Calculated properties

* L12 TiPd3: MACE-MPA-0 (machine-learned potential) incompressibility 194 GPa
* trigonal ordered Mg0.25Hg0.5Zn0.25Te [P3m1, trigonal]: PET-OMAD-S (machine-learned potential) incompressibility 40 GPa
* NiV2S4 [C2/m], on the lattice of NiAl2S4: GGA-PBEsol incompressibility 60 GPa
* cubic Sc2IrCu [Fm-3m, cubic]: PET-OMAD-S (machine-learned potential) incompressibility 129 GPa